When the fcc Cu Σ27(115)[1$\bar{1}$0] symmetric tilt grain boundary with a solute Al atom (one solute per 1.00 nm² of boundary area) is calculated with DFT (r2SCAN) (remark: not checked against measurements), the ΔE$_{seg}$,FS from substitutional bulk Cu, minimum-energy site on either fracture surface, negative if bound is -0.18 eV.